Calculated properties

crystal, space group, case, theory, remark, result
amorphous In-Ga-Zn oxide (In:Ga:Zn = 1:3:6), -, metal with a share of the trapped electrons at interstitial H (charge -1; with two electrons trapped on metals), LAK ΔSCF on r²SCAN geometries, "not checked against measurements; a learned potential made the glass; without the cell's charged background, about 0.2 eV higher per unit of positive charge; some sites include a lasting rearrangement of the glass; most sites are probably less stable than at charge +1", "mean shift in Ga 2p core-electron binding energy (ΔCEBE) across 5 sites where the atom is gallium, measured from that element's average in the defect-free film -0.41 eV; Ga 2p CLS (min. of 5 Ga sites, site BE minus average Ga BE in the defect-free film) -0.52 eV; shift in Ga 2p core-electron binding energy (ΔCEBE) from the Ga average of the film without defects, maximum of 5 gallium sites -0.31 eV"
non-crystalline In–Ga–Zn oxide with [In]:[Ga]:[Zn] = 3:1:1, -, "Ga atom (neighbours O at 1.87, 1.90, 1.92 and 2.02 Å; H at 1.67 Å; nearest metal Zn at 2.92 Å; 1.68 Å from the defect) at an O vacancy holding one H (charge +1; as H on metal; the missing O was bonded to 3 In and 1 Ga; nearest metals Ga at 1.7 Å, In at 2.3 Å, In at 2.6 Å, In at 2.7 Å and In at 3.3 Å)", r²SCAN ΔSCF, "not checked against measurements; a learned potential made the glass; without the cell's charged background, about 0.2 eV higher per unit of positive charge", "EB(Ga 2p) − ⟨EB(Ga 2p, defect-free film)⟩ -0.06 eV"
amorphous Ga-Zn oxide (Ga:Zn = 1:5), -, "Ga atom (neighbours O at 1.82, 1.84, 1.88 and 1.89 Å; nearest metal Zn at 3.05 Å; 2.28 Å from the defect) at interstitial H (charge +1; as a hydroxyl; nearest metals Ga at 2.3 Å, Zn at 2.6 Å, Ga at 2.7 Å, Zn at 2.9 Å and Zn at 3.1 Å)", r²SCAN ΔSCF, "not checked against measurements; a learned potential made the glass; without the cell's charged background, about 0.2 eV higher per unit of positive charge", "EB(Ga 2p) − ⟨EB(Ga 2p, defect-free film)⟩ 0.00 eV"
amorphous InGaZnO4, -, "Ga atom (neighbours O at 1.81, 1.83 and 1.86 Å; H at 1.63 Å; nearest metal Zn at 2.69 Å; 1.63 Å from the defect) at an O vacancy holding one H (charge +1; as H on metal; the missing O was bonded to 1 In, 1 Ga and 1 Zn; nearest metals Zn at 2.0 Å, Ga at 2.0 Å, In at 2.5 Å, Ga at 2.7 Å and Ga at 3.1 Å)", LAK ΔSCF on r²SCAN geometries, "not checked against measurements; a learned potential made the glass; without the cell's charged background, about 0.2 eV higher per unit of positive charge", "EB(Ga 2p) − ⟨EB(Ga 2p, defect-free film)⟩ 0.07 eV"
In0.5Al0.5As coherently grown on (001)-oriented In0.5Ga0.5As, -, Ga atom (bonded to 4 As at 2.49 Å; 2.2 Å into the In0.5Ga0.5As from the interface) in a stack, PBEsol ΔSCF on HSE06 geometries, atoms' shifts narrowly missed their lab check; one small model of the interface; the alloy is an ordered stand-in, Ga 2p BE shift (reference: mean peak position inside the In0.5Ga0.5As) 0.02 eV; initial-state Ga 2p CLS (vs. In0.5Ga0.5As interior average) 0.00 eV; core-hole screening contribution to the Ga 2p shift with respect to the average line in the interior of the In0.5Ga0.5As 0.02 eV
α-Al2O3, R-3c, "F on O's site next to Ga on Al's site, charge -1, atom: Ga with 5 O at 2.02 to 2.49 Å and 1 F at 2.31 Å, part of the defect", PBEsol ΔSCF on r²SCAN geometries, "such values missed their lab check, which had only other elements", Ga 2p binding energy minus that of gallium substituting for aluminum in charge state 0 -2.30 eV
amorphous ternary oxide containing indium and gallium in a mole ratio of 1 to 5, -, "Ga atom (with a share of the trapped electrons; neighbours O at 1.86, 1.88 and 1.91 Å; nearest metal Ga at 2.43 Å; 3.22 Å from the defect) at an O vacancy holding one H (charge -1; as H on metal; the missing O was bonded to 3 Ga; nearest metals Ga at 1.9 Å, Ga at 2.0 Å, Ga at 2.6 Å, Ga at 3.2 Å and Ga at 3.4 Å)", r²SCAN ΔSCF, "not checked against measurements; a learned potential made the glass; metals trap two of the electrons, and in HSE06 such forms are almost never as stable as charge +1; without the cell's charged background, about 0.2 eV higher per unit of positive charge", "EB(Ga 2p) − ⟨EB(Ga 2p, defect-free film)⟩ -0.81 eV"
amorphous ternary oxide containing gallium and zinc in a mole ratio of 5 to 1, -, "Ga atom (with a share of the trapped electrons; neighbours O at 1.86, 1.90 and 1.93 Å; nearest metal Ga at 2.80 Å; 1.54 Å from the defect) at an O vacancy (charge 0; the missing O was bonded to 2 Ga and 2 Zn; nearest metals Ga at 1.5 Å, Ga at 1.7 Å, Zn at 2.5 Å, Zn at 2.6 Å and Ga at 3.3 Å)", r²SCAN ΔSCF, not checked against measurements; a learned potential made the glass, "EB(Ga 2p) − ⟨EB(Ga 2p, defect-free film)⟩ 0.00 eV"
cubic gallium arsenide, -, "nitrogen in an interstitial position (N_i), charge -1, atom: Ga with 1 N at 1.91 Å and 4 As at 2.42 to 2.69 Å, 1.9 Å from the defect", r²SCAN ΔSCF, "such values missed their lab check, which had only other elements; one k-point can split like atoms by about 0.3 eV", Ga 2p XPS chemical shift relative to the defect-free host -0.50 eV; initial-state contribution to the Ga 2p core-level shift relative to the perfect crystal -0.63 eV; core-hole screening component of the gallium 2p XPS chemical shift vs. the defect-free crystal 0.13 eV
amorphous Ga2O3, -, "Ga atom (neighbours O at 1.90, 1.92, 1.95 and 1.98 Å; H at 1.57 Å; nearest metal Ga at 2.83 Å; 1.57 Å from the defect) at interstitial H (charge -1; as H on metal; nearest metals Ga at 1.6 Å, Ga at 2.3 Å, Ga at 2.6 Å, Ga at 2.7 Å and Ga at 3.1 Å)", r²SCAN ΔSCF, "not checked against measurements; a learned potential made the glass; usually not the lowest form at this charge; includes a lasting rearrangement of the glass; without the cell's charged background, about 0.2 eV higher per unit of positive charge", "EB(Ga 2p) − ⟨EB(Ga 2p, defect-free film)⟩ -0.45 eV"
a-Al2O3-coated a-InGaZnO4, -, Ga atom (bonded to 4 O at 1.76 to 1.92 Å; 5.9 Å from the defect's centre; 2.2 Å into the amorphous InGaZnO4 from the interface) at C on O's site with added H (charge +4; spin moment 1 μB; 0.4 Å into the amorphous InGaZnO4 from the interface) in a stack, HSE06 ΔSCF, atoms' shifts narrowly missed their lab check; one small model of the interface; the mean of any spin-split line; includes a wider rearrangement of the stack; atoms move off their sites; a lower structure may be missing, "EB(Ga 2p, with defect) − EB(Ga 2p, same atom without defect) 0.55 eV"
amorphous In-Ga-Zn oxide (In:Ga:Zn = 2:3:1), -, "Ga atom (with a share of the trapped electrons; neighbours O at 1.94, 2.01 and 2.05 Å; nearest metal In at 2.68 Å; 1.8 Å from the defect) at an O vacancy holding one H (charge -1; as H on metal; the missing O was bonded to 1 In and 2 Ga; nearest metals Ga at 1.8 Å, Ga at 1.8 Å, In at 2.1 Å, Ga at 3.6 Å and Ga at 3.6 Å)", r²SCAN ΔSCF, "not checked against measurements; a learned potential made the glass; it may ionize in a larger cell; metals trap two of the electrons, and in HSE06 such forms are almost never as stable as charge +1; without the cell's charged background, about 0.2 eV higher per unit of positive charge", "EB(Ga 2p) − ⟨EB(Ga 2p, defect-free film)⟩ -0.49 eV"